Computed values

Q: What does r²SCAN give for N occupying the oxygen site in a-InGaZnO4 cooled from the melt at 3 K/ps (at an O site originally bonded to Zn at 1.96 Å, Ga at 2.02 Å, In at 2.19 Å, In at 2.26 Å) (remark: a learned potential made the glass; not checked against measurements, and a related check on crystals missed; one site in one model)?
A: The transition level above valence band (+1/-1) is 0.62 eV.